wurtzite BeO, stress-free by r²SCAN+rVV10 => mean Bader charge of Be 1.76 e, mean Bader charge of O -1.76 e
SiH3Cl on W(110) by RPBE//rev-vdW-DF2 (remark: the same calculation in rev-vdW-DF2 missed its lab check on binding energies; some starts fell apart, so it may be short-lived) => harmonic free energy of adsorption at 10 Pa (200 °C) -0.88 eV, harmonic free energy of adsorption at 10 Pa (300 °C) -0.62 eV, harmonic free energy of adsorption at 10 Pa (400 °C) -0.37 eV
clean Ir(111) surface, Ta atom (in Cl4Ta; bonded to 4 Cl, and to 3 Ir of the surface) of the adsorbed product of the step TaCl5 → TaCl4* + Cl*, coverage 0.98 per nm² by r²SCAN on r²SCAN+rVV10 geometries (remark: the product may have lower forms) => Bader charge of Ta (ground state) 2.08 e, Bader charge of Ta (with the core hole, counting its charge) 1.60 e, adsorbate's gain of Bader electrons with the core hole (which overstates the charge transfer) 1.24
bare Si0.5Ge0.5(100), with buckled dimers (p(2×2)), recoil ejection of Si from the surface, kick along the outward normal to the Si atom, which has 2 Si-Ge and 1 Si-Si bonds to the surface and lies 0.90 Å below the highest atom, 1.22 nm² cell at 0 K by r²SCAN (remark: not checked against measurements) => frozen-atom removal energy (to take neutral Si far away with every atom frozen) 6.06 eV
Ca and Ge co-doped wurtzite GaN (25% and 25% of cation sites, respectively), stress-free, one quasi-random Ga24Ca12Ge12N48 cell by LDA (remark: not checked against measurements) => static permittivity perpendicular to c (at fixed strain) 11.77, static permittivity along c (at fixed strain) 12.41
silicon, point defect Be(Si), net spin 1 μB at charge -1 and 0 μB at charge -2 by HISS (remark: such values missed their lab check) => relaxation energy (charge -1, from the geometry of charge -2) 0.19 eV, Huang Rhys factor (charge -1, from the geometry of charge -2) 6.1, effective phonon energy (charge -1, along the -1/-2 configuration coordinate) 31 meV, relaxation energy (charge -2, from the geometry of charge -1) 0.26 eV, Huang Rhys factor (charge -2, from the geometry of charge -1) 6.3, effective phonon energy (charge -2, along the -1/-2 configuration coordinate) 42 meV
a-InGaZnO (In:Ga:Zn = 2:1:1), O atom (bonded to 1 Ga and 2 Zn; 3.41 Å from the defect) at an O vacancy (charge 0; the missing O was bonded to 1 In and 2 Ga; nearest metals In at 1.5 Å, Ga at 1.7 Å, Ga at 2.8 Å, Zn at 3.2 Å and Zn at 3.3 Å) by HSE06 on r²SCAN geometries (remark: such values missed their lab check; a learned potential made the glass) => quadrupole coupling C_Q of ¹⁷O 4.92 MHz
gas-phase reaction SnF2Cl2 → SnFCl2 + F by r²SCAN-D4//PBE0-D3(BJ) => bond dissociation enthalpy at 298 K 443.1 kJ/mol
the gas-phase dissociation SnMe(OMe)3 → SnMe(OMe)2 + OCH3 by ωB97M-V//ωB97X-D3(BJ) (remark: not checked against measurements) => bond dissociation energy at 0 K 3.26 eV
gas-phase reaction Fe(CO)4(PH3) → Fe(CO)4 + PH3 by a collision-limit estimate on CCSD(T)//PBE0-D3(BJ) (remark: not checked against measurements; a ground state's spin is unsure; the program warned about an electronic state; a large T1 diagnostic) => log10 of an upper bound on the high-pressure rate constant in s⁻¹ (200 °C) 0.7, log10 of an upper bound on the high-pressure rate constant in s⁻¹ (300 °C) 3.9, log10 of an upper bound on the high-pressure rate constant in s⁻¹ (400 °C) 6.2
dissociation of InHBr into InBr and H in the gas phase by PBE0-D3(BJ)//ωB97X-D3(BJ) (remark: not checked against measurements) => bond dissociation energy at 0 K 0.81 eV
single Ir vacancy on Si-terminated IrSi(011) (MnP type), ideal cut, lowest-energy termination by RPBE (remark: not checked against measurements; the perfect crystal would probably distort at 0 K; the crystal distorts easily, so it may depend on the cell; may not be converged with the cell's size) => effective formation energy (against the bulk, stoichiometric crystal at 300 °C) 1.51 eV
β-Si3N4(0001) with 6.0 NH2 and 6.0 NH per nm², C atom (in C6O6W; bonded to O and W, and to N of the surface) of reacted W(CO)6 (turned into C6H2NO6W (with NH2 from the slab, on Si)), coverage 0.67 per nm² by r²SCAN+rVV10 (remark: other products may be lower) => bond length C-O 1.32 Å, bond length C-W 2.23 Å, bond length C-N (to the surface) 1.32 Å, height above the adsorbate-free surface's top heavy atom 0.9 Å
an adatom of Ag on free-standing monolayer 2H-WSe2 by r²SCAN+rVV10 (remark: not checked against measurements) => formation energy when neutral (from fcc Ag) 2.45 eV
InAl7N8 (Cm, no. 8), point defect Cd(Al), an ordered alloy, on the 2a site with 4 N neighbours at a mean 1.91 Å by HSE06 (remark: not checked against measurements) => emission width at 300 K (electron capture at charge 0) 0.46 eV
K3Au5Pb (Imma, no. 74), r2SCAN structure, axes a < c < b by PBEsol => ballistic conductance per area (across the (001) plane) 0.134 ×10¹⁵ S/m², ballistic conductance per area (across the (100) plane) 0.229 ×10¹⁵ S/m², ballistic conductance per area (across the (010) plane) 0.113 ×10¹⁵ S/m², ballistic conductance per area (across the (110) plane) 0.225 ×10¹⁵ S/m², ballistic conductance per area (across the (101) plane) 0.209 ×10¹⁵ S/m², ballistic conductance per area (across the (011) plane) 0.131 ×10¹⁵ S/m²
a-InGaZnO (In:Ga:Zn = 3:1:2), In atom (neighbours O at 2.10, 2.10, 2.10, 2.13 and 2.24 Å; nearest metal Zn at 3.10 Å; 4.71 Å from the defect) at an O vacancy (charge +1; the missing O was bonded to 2 In and 1 Ga; nearest metals Ga at 1.7 Å, In at 2.1 Å, In at 2.4 Å, Ga at 3.4 Å and Zn at 3.5 Å) by r²SCAN (remark: a learned potential made the glass; this form is never the stable one in HSE06) => net s spin on the atom (in its PAW sphere) 0.004 electrons, net p spin on the atom (in its PAW sphere) 0.004 electrons, net d spin on the atom (in its PAW sphere) 0.001 electrons
Al3Ni (Pnma, no. 62), stoichiometric crystal by r²SCAN + transition-state theory with r²SCAN vibrations (remark: this method missed its lab check on diffusion in compounds; leaves out a mechanism that could be faster; a lower path may exist) => Arrhenius activation energy at 300 °C of the net-transport (not tracer) diffusivity of whole formula units (along c) 2.56 eV, log10 of the net-transport (not tracer) diffusivity of whole formula units in cm²/s at 100 °C (along c) -34.8, log10 of the net-transport (not tracer) diffusivity of whole formula units in cm²/s at 300 °C (along c) -22.7, log10 of the net-transport (not tracer) diffusivity of whole formula units in cm²/s at 400 °C (along c) -19.4, prefactor of the net-transport (not tracer) diffusivity of whole formula units (along c) 0.7 cm²/s, activation volume of the net-transport (not tracer) diffusivity of whole formula units (along c) 0.27 atomic volumes
Cu2O(100) model of the Cu native oxide, with 5.6 bridging OH sites per nm², reaction O-H* + Ru(tmm)(CO)3 → O-Ru(CO)3(tmm·H)* (Ru(tmm)(CO)3 = tricarbonyl(trimethylenemethane)ruthenium) at a full inhibitor layer of ethanol (bound by EtOH + OH* → C2H5O* + H2O; 5.6 per nm²), less one molecule per cell,, 1.43 nm² cell, gas at 10 Pa by transition-state theory on optB88-vdW//r²SCAN+rVV10 (remark: not checked against measurements; with estimated vibrations) => log10 of the rate constant of the reaction from the adsorbed state in s⁻¹ (250 °C) -7.2
beta-gallium(III) oxide, V_Ga, tetrahedral Ga site, charge -3 by HSE06 (remark: a lower structure may have been missed; this charge state may not be the stable one) => distance from the vacant site to O (the 2 nearest O) 1.95 Å, distance from the vacant site to O (the 3rd nearest O) 2.00 Å, distance from the vacant site to O (the 4th nearest O) 2.05 Å
Ru(cyclo[C(CH(CH3)2)CHCHC(CH2)CHCH]) adsorbed on Ru(0001) by optB88-vdW//rev-vdW-DF2 (remark: the same calculation in rev-vdW-DF2 missed its lab check) => formation energy (against Ru(s), CH4(g) and H2(g)) 7.71 eV
Cu2Al3 (P-3m1, no. 164) by optB88-vdW//rev-vdW-DF2 => harmonic enthalpy of formation at 298 K -0.180 eV/atom
gas-phase dissociative electron attachment e⁻ + AsH(OMe) → AsH + OCH3⁻ by CCSD(T)//ωB97X-D3(BJ) (remark: not checked against measurements) => thermochemical threshold energy at 0 K 1.25 eV
TiAlN2 (I41/amd, no. 141), point defect Ni(Ti), an ordered alloy by r²SCAN => Bader charge of Ni 1.08 e, magnetic moment of Ni 1.50 μB, relaxation volume -0.7 Å³, shortest Ni-N distance 2.10 Å